First-principles data

At the LAK level, ordered Sc0.5In0.5N in P4/mmm, tetragonal shows a heat of formation of -0.98 eV per atom.
At the LDA level, KYS2 in R-3m (remark: doubtful: it includes the strain energy of another functional's geometry) shows a heat of formation of -2.04 eV per atom.
At the r²SCAN level, Mo2SSeTe2 in P-6m2, hexagonal (P-6m2 ordering, 14% unlike pairs) (remark: doubtful: it includes the strain energy of another functional's geometry) shows a heat of formation of -0.54 eV per atom.
According to SevenNet-l3i5 (machine-learned potential), ordered Sn0.2Si0.8C in R3m, rhombohedral has a heat of formation of 0.05 eV per atom.
At the PET-OMat-S (machine-learned potential) level, Cu3Cd3P4 in P-42m, tetragonal shows a heat of formation of 0.17 eV per atom.
According to PBE, GaAlN2 in P3m1 (P3m1 order with 33% unlike pairs) (remark: doubtful: it includes the strain energy of another functional's geometry) has a heat of formation of -0.84 eV per atom.
According to SevenNet-0 (machine-learned potential), Pd5PtFeMn in Pmmm, orthorhombic has a heat of formation of -0.16 eV per atom.
According to PET-OMat-S (machine-learned potential), AlIn3N3P in Pm, monoclinic has a heat of formation of -0.15 eV per atom.
According to LAK, AlBiLa2O6 in P4/mmm, tetragonal has a heat of formation of -2.62 eV per atom.
At the PBE level, In4NSb3 in P3m1, trigonal (remark: doubtful: it includes the strain energy of another functional's geometry) shows a heat of formation of 0.20 eV per atom.
According to r²SCAN, BaB2C6 in Amm2, orthorhombic (remark: doubtful: it includes the strain energy of another functional's geometry) has a heat of formation of -0.28 eV per atom.
At the PET-OMat-S (machine-learned potential) level, AlBNP in P3m1, trigonal (remark: doubtful: it includes the strain energy of another functional's geometry) shows a heat of formation of -0.36 eV per atom.
According to PBE, AlGa3Zn2O8 in R-3m, rhombohedral (remark: doubtful: it includes the strain energy of another functional's geometry) has a heat of formation of -1.95 eV per atom.
At the PW91 level, TiPb2SiO6 in Fm-3m, cubic (remark: doubtful: it includes the strain energy of another functional's geometry) shows a heat of formation of -2.08 eV per atom.
At the PBEsol level, Zn6S2Se3Te in P3m1, trigonal shows a heat of formation of -0.64 eV per atom.
According to PBEsol, HfWS4 in Cmmm, orthorhombic has a heat of formation of -0.88 eV per atom.